Calculated properties

MnO2 (Pnnm, no. 58), neutral missing oxygen atom, simulation box of 24 atoms by PBEsol => density of states within about 0.4 eV of the Fermi level 0.331 states/eV per atom, spin polarisation near the Fermi level -2.17 %, net spin moment of the cell 0.163 μB, largest spin moment on one atom 2.749 μB
Sr2PdNi3Sn4 (P-4m2, no. 115), neutral missing tin atom (site 2 of 3), simulation box of 30 atoms by PBEsol => density of states within about 0.4 eV of the Fermi level 0.678 states/eV per atom
ScZr4Se8 (R-3m, no. 166), neutral missing selenium atom (3-fold site), simulation box of 26 atoms by HSE06 => density of states within about 0.4 eV of the Fermi level 0.407 states/eV per atom
CaZn (Cmcm), neutral H interstitial, 24-atom cell by HSE06 => density of states within about 0.4 eV of the Fermi level 0.583 states/eV per atom
Cu7GaAl4 (P-1, no. 2), neutral missing copper atom (next to 5 Al, 6 Cu and 1 Ga), simulation box of 24 atoms by r2SCAN+D3(BJ)-ATM => density of states within about 0.4 eV of the Fermi level 0.221 states/eV per atom
Hf3TiNbN5 (R3m, no. 160) by PBEsol (remark: doubtful) => density of states within about 0.4 eV of the Fermi level 0.367 states/eV per atom
Ca2LaCu4Ga2 (C2/m, no. 12), neutral missing gallium atom, simulation box of 27 atoms by TM => density of states within about 0.4 eV of the Fermi level 0.606 states/eV per atom
Si2C (P2/m, no. 10), neutral native carbon interstitial, simulation box of 24 atoms by AM05 => density of states within about 0.4 eV of the Fermi level 0.161 states/eV per atom
Ni3In (P6_3/mmc, no. 194) by WC => density of states within about 0.4 eV of the Fermi level 1.146 states/eV per atom, spin polarisation near the Fermi level -20.18 %, largest spin moment on one atom 0.190 μB
Co3Cu (P3m1), Zn substituting for Cu (site 3 of 3), 16.7% Zn by PBEsol => density of states within about 0.4 eV of the Fermi level 0.923 states/eV per atom, spin polarisation near the Fermi level -54.31 %, net spin moment of the cell 28.05 μB, largest spin moment on one atom 1.609 μB
Hf2VC3 (I4/mmm, no. 139) by MVS => density of states within about 0.4 eV of the Fermi level 0.371 states/eV per atom
Mn4CuAl5 (P4/mmm, no. 123), neutral missing copper atom, simulation box of 40 atoms by r2SCAN => density of states within about 0.4 eV of the Fermi level 0.459 states/eV per atom, spin polarisation near the Fermi level -27.38 %, net spin moment of the cell 43.51 μB, largest spin moment on one atom 2.991 μB
Ti6C2NO3 (C2/m), neutral O vacancy (site 2 of 2), 36-atom cell by HSEsol => density of states within about 0.4 eV of the Fermi level 0.335 states/eV per atom
Ru5Ir3AgCu (P3m1, no. 156), palladium replacing iridium (site 1 of 3), 16.7% Pd substitution by PBEsol => density of states within about 0.4 eV of the Fermi level 1.052 states/eV per atom, spin polarisation near the Fermi level 0.29 %, net spin moment of the cell 0.883 μB, largest spin moment on one atom 0.418 μB
AuAgBiSe3 (P2_1/m, no. 11), neutral missing silver atom, simulation box of 24 atoms by HSE06 (remark: doubtful: the cells may differ in a second way, such as a distortion that only some of them made, so their differences needn't come from the stated change) => density of states within about 0.4 eV of the Fermi level 0.071 states/eV per atom
V2Al3 (P4/m), Ge substituting for Al (next to 6 Al and 6 V), 1 in 18 by r2SCAN => density of states within about 0.4 eV of the Fermi level 0.643 states/eV per atom
HfTiN2 (R3m), neutral N vacancy (next to 3 Hf and 1 Ti), 28-atom cell by r2SCAN => density of states within about 0.4 eV of the Fermi level 0.378 states/eV per atom
Nb3Cr (Fm-3m, no. 225), neutral niobium on the chromium site, simulation box of 32 atoms by r2SCAN => density of states within about 0.4 eV of the Fermi level 1.210 states/eV per atom
Mg9Si5 (P6_3/m, no. 176), tin replacing silicon (site 1 of 3), 1 out of 10 by PBEsol => density of states within about 0.4 eV of the Fermi level 0.147 states/eV per atom
ZrSiGe (Pm, no. 6) by PBEsol => density of states within about 0.4 eV of the Fermi level 0.300 states/eV per atom, shear modulus (Hill average) 91.02 GPa, Young's modulus (Hill average) 220.2 GPa, energy of mixing from ZrSi2 and ZrGe2 in the Cmcm structure 15.78 meV/atom, Poisson's ratio (Hill average) 0.210, longitudinal speed of sound in a polycrystal 6.301 km/s
Ag3AsO4 (P-43n) by r2SCAN (remark: doubtful) => density of states within about 0.4 eV of the Fermi level 0.213 states/eV per atom
Ca2MgZn4Al3 (P-4m2) by rev-vdW-DF2 => density of states within about 0.4 eV of the Fermi level 0.427 states/eV per atom
VCo2Ga (Fm-3m), Ni substituting for Co, 1 in 16 by r2SCAN => density of states within about 0.4 eV of the Fermi level 0.344 states/eV per atom, spin polarisation near the Fermi level 76.42 %, net spin moment of the cell 17 μB, largest spin moment on one atom 1.179 μB
Pt3Ge2 (Cmcm, no. 63), scandium replacing platinum (10-fold site), 1 out of 18 by r2SCAN => density of states within about 0.4 eV of the Fermi level 0.353 states/eV per atom
SrMgPd5P2 (P4/mmm, no. 123), selenium replacing phosphorus, 1 out of 8 by HSE06 => density of states within about 0.4 eV of the Fermi level 0.246 states/eV per atom
Ni6SiGe (Fm-3m, no. 225) by LDA (VWN) => density of states within about 0.4 eV of the Fermi level 0.658 states/eV per atom
La2MnIr3 (R-3m) by HSE06 => density of states within about 0.4 eV of the Fermi level 0.486 states/eV per atom, spin polarisation near the Fermi level 4.50 %, largest spin moment on one atom 4.163 μB
AlB2-type NbB2 by HSE06 => density of states within about 0.4 eV of the Fermi level 0.280 states/eV per atom
PdAuCu2Sn2 (Imma, no. 74) by PBEsol (remark: doubtful) => density of states within about 0.4 eV of the Fermi level 0.348 states/eV per atom
Cu10Sn3 (P63/m), Ni substituting for Cu (site 1 of 4), 1 in 20 by r2SCAN (remark: doubtful) => density of states within about 0.4 eV of the Fermi level 0.243 states/eV per atom
IrSn (P-3m1, no. 164), magnesium replacing tin, 1 out of 18 by SOGGA11 => density of states within about 0.4 eV of the Fermi level 0.427 states/eV per atom
Y2AuZn5 (P2_1/m, no. 11), tin replacing zinc (6-fold site), 1 out of 20 by PBEsol => density of states within about 0.4 eV of the Fermi level 0.530 states/eV per atom